First-principles data

orthorhombic SrCa (Pmma) by r²SCAN -> unscreened Drude ħω_p 1.46 eV, minimum Drude plasma frequency over polarization directions 1.26 eV, lowest plasmon energy ħω_pl 4.42 eV, above-plasmon transparency window width 0.00 eV, −Re(ε)/Im(ε) at a wavelength of 633 nm 0.72, solar absorptance at zero transmittance 41 %
tetragonal Pt2NiIn (P4/mmm) by r²SCAN -> unscreened Drude ħω_p 4.74 eV, minimum Drude plasma frequency over polarization directions 4.57 eV, −Re(ε)/Im(ε) at a wavelength of 633 nm 0.32, solar absorptance at zero transmittance 36 %, fraction of daylight transmitted by a 10-nm-thick film 18 %, width of the energy range where the principal components of Re ε differ in sign 0.00 eV
tetragonal Y2MgRh4Ga3 (P-4m2) by r²SCAN -> unscreened Drude ħω_p 4.09 eV, minimum Drude plasma frequency over polarization directions 3.72 eV, lowest plasmon energy ħω_pl 13.39 eV, −Re(ε)/Im(ε) at a wavelength of 633 nm 0.17, solar absorptance at zero transmittance 39 %, fraction of daylight transmitted by a 10-nm-thick film 24 %
tetragonal Sc5Zn2Sb (I4/mcm) by r²SCAN -> unscreened Drude ħω_p 1.81 eV, minimum Drude plasma frequency over polarization directions 1.65 eV, lowest plasmon energy ħω_pl 14.32 eV, −Re(ε)/Im(ε) at a wavelength of 633 nm 0.35, solar absorptance at zero transmittance 46 %, fraction of daylight transmitted by a 10-nm-thick film 40 %
tetragonal VCoAl2 (P4/mmm) by r²SCAN -> unscreened Drude ħω_p 3.66 eV, lowest plasmon energy ħω_pl 18.95 eV, −Re(ε)/Im(ε) at a wavelength of 633 nm 0.14, solar absorptance at zero transmittance 44 %, fraction of daylight transmitted by a 10-nm-thick film 30 %, mean interband ε″ (800–2500 nm) 36
tetragonal Ca2MgNi4Ge3 (P-4m2) by r²SCAN -> unscreened Drude ħω_p 4.42 eV, minimum Drude plasma frequency over polarization directions 3.79 eV, lowest plasmon energy ħω_pl 15.15 eV, −Re(ε)/Im(ε) at a wavelength of 633 nm 0.61, solar absorptance at zero transmittance 36 %, fraction of daylight transmitted by a 10-nm-thick film 39 %
monoclinic SrNiSb (C2/m) by r2SCAN+rVV10 -> unscreened Drude ħω_p 3.10 eV, minimum Drude plasma frequency over polarization directions 1.41 eV, lowest plasmon energy ħω_pl 12.86 eV, solar absorptance at zero transmittance 56 %, fraction of daylight transmitted by a 10-nm-thick film 44 %, width of the energy range where the principal components of Re ε differ in sign 0.44 eV
tetragonal NbPd9Al2 (P4/mmm) by r²SCAN -> unscreened Drude ħω_p 3.04 eV, minimum Drude plasma frequency over polarization directions 2.54 eV, solar absorptance at zero transmittance 38 %, fraction of daylight transmitted by a 10-nm-thick film 13 %, width of the energy range where the principal components of Re ε differ in sign 0.00 eV, mean interband ε″ (800–2500 nm) 38
orthorhombic Zr3SbN (Cmcm) by r²SCAN -> unscreened Drude ħω_p 2.83 eV, minimum Drude plasma frequency over polarization directions 2.16 eV, lowest plasmon energy ħω_pl 17.67 eV, −Re(ε)/Im(ε) at a wavelength of 633 nm 0.14, solar absorptance at zero transmittance 45 %, fraction of daylight transmitted by a 10-nm-thick film 28 %
cubic Pd3Ga7 (Im-3m) by r²SCAN -> unscreened Drude ħω_p 5.21 eV, lowest plasmon energy ħω_pl 14.15 eV, −Re(ε)/Im(ε) at a wavelength of 633 nm 0.36, solar absorptance at zero transmittance 34 %, fraction of daylight transmitted by a 10-nm-thick film 16 %, mean interband ε″ (800–2500 nm) 35
Zr3AuN (Cmcm) by r²SCAN -> unscreened Drude ħω_p 3.20 eV, minimum Drude plasma frequency over polarization directions 2.56 eV, lowest plasmon energy ħω_pl 14.91 eV, solar absorptance at zero transmittance 46 %, fraction of daylight transmitted by a 10-nm-thick film 23 %, width of the energy range where the principal components of Re ε differ in sign 0.00 eV
monoclinic Ba3Ag2In4 (C2/m) by r²SCAN -> unscreened Drude ħω_p 2.74 eV, minimum Drude plasma frequency over polarization directions 2.13 eV, lowest plasmon energy ħω_pl 9.77 eV, −Re(ε)/Im(ε) at a wavelength of 633 nm 0.33, solar absorptance at zero transmittance 45 %, fraction of daylight transmitted by a 10-nm-thick film 34 %
monoclinic La3Zn4Ge4 (C2/m) by r²SCAN -> unscreened Drude ħω_p 2.87 eV, minimum Drude plasma frequency over polarization directions 2.24 eV, lowest plasmon energy ħω_pl 13.67 eV, solar absorptance at zero transmittance 48 %, fraction of daylight transmitted by a 10-nm-thick film 22 %, width of the energy range where the principal components of Re ε differ in sign 0.00 eV
monoclinic Zr4Rh (Cc) by r²SCAN -> unscreened Drude ħω_p 2.52 eV, minimum Drude plasma frequency over polarization directions 2.13 eV, lowest plasmon energy ħω_pl 15.06 eV, −Re(ε)/Im(ε) at a wavelength of 633 nm 0.24, solar absorptance at zero transmittance 37 %, fraction of daylight transmitted by a 10-nm-thick film 19 %
tetragonal Y2IrInC (P4/mmm) by r²SCAN -> unscreened Drude ħω_p 5.11 eV, minimum Drude plasma frequency over polarization directions 4.65 eV, lowest plasmon energy ħω_pl 7.51 eV, solar absorptance at zero transmittance 43 %, fraction of daylight transmitted by a 10-nm-thick film 31 %, width of the energy range where the principal components of Re ε differ in sign 0.00 eV
tetragonal SrPd2Au4 (I4/mmm) by r²SCAN -> unscreened Drude ħω_p 3.83 eV, minimum Drude plasma frequency over polarization directions 3.06 eV, −Re(ε)/Im(ε) at a wavelength of 633 nm 0.27, solar absorptance at zero transmittance 41 %, fraction of daylight transmitted by a 10-nm-thick film 29 %, width of the energy range where the principal components of Re ε differ in sign 0.00 eV
cubic Sr3InN (Pm-3m) by r2SCAN+rVV10 -> unscreened Drude ħω_p 2.03 eV, lowest plasmon energy ħω_pl 6.70 eV, solar absorptance at zero transmittance 66 %, fraction of daylight transmitted by a 10-nm-thick film 60 %, mean interband ε″ (800–2500 nm) 11
HfNb2 (I4/mmm) by r²SCAN -> unscreened Drude ħω_p 5.84 eV, minimum Drude plasma frequency over polarization directions 4.60 eV, lowest plasmon energy ħω_pl 12.78 eV, −Re(ε)/Im(ε) at a wavelength of 633 nm 0.28, solar absorptance at zero transmittance 34 %, fraction of daylight transmitted by a 10-nm-thick film 24 %
hexagonal LaSi10 (P6_3/mmc) by r²SCAN -> unscreened Drude ħω_p 5.06 eV, minimum Drude plasma frequency over polarization directions 3.94 eV, lowest plasmon energy ħω_pl 16.30 eV, −Re(ε)/Im(ε) at a wavelength of 633 nm 0.14, solar absorptance at zero transmittance 31 %, fraction of daylight transmitted by a 10-nm-thick film 10 %
Li2MgHg3 (P4/mmm) by r²SCAN -> unscreened Drude ħω_p 8.02 eV, minimum Drude plasma frequency over polarization directions 7.62 eV, lowest plasmon energy ħω_pl 7.46 eV, −Re(ε)/Im(ε) at a wavelength of 633 nm 1.4, solar absorptance at zero transmittance 15 %, fraction of daylight transmitted by a 10-nm-thick film 23 %
CoRuGa2 (P4/mmm) by r²SCAN -> unscreened Drude ħω_p 4.56 eV, lowest plasmon energy ħω_pl 20.23 eV, −Re(ε)/Im(ε) at a wavelength of 633 nm 0.03, solar absorptance at zero transmittance 44 %, fraction of daylight transmitted by a 10-nm-thick film 33 %, mean interband ε″ (800–2500 nm) 28
tetragonal Ti2FePt (P4/mmm) by r²SCAN -> unscreened Drude ħω_p 4.55 eV, minimum Drude plasma frequency over polarization directions 2.00 eV, lowest plasmon energy ħω_pl 13.58 eV, −Re(ε)/Im(ε) at a wavelength of 633 nm 0.05, solar absorptance at zero transmittance 40 %, fraction of daylight transmitted by a 10-nm-thick film 27 %
hexagonal Er5Ge3C (P6_3/mcm) by r²SCAN -> unscreened Drude ħω_p 2.03 eV, minimum Drude plasma frequency over polarization directions 1.20 eV, lowest plasmon energy ħω_pl 15.70 eV, solar absorptance at zero transmittance 53 %, fraction of daylight transmitted by a 10-nm-thick film 30 %, width of the energy range where the principal components of Re ε differ in sign 0.00 eV
tetragonal Ta4Nb3Ru (P4/mmm) by r²SCAN -> unscreened Drude ħω_p 6.33 eV, minimum Drude plasma frequency over polarization directions 4.14 eV, lowest plasmon energy ħω_pl 21.94 eV, −Re(ε)/Im(ε) at a wavelength of 633 nm 0.33, solar absorptance at zero transmittance 33 %, fraction of daylight transmitted by a 10-nm-thick film 21 %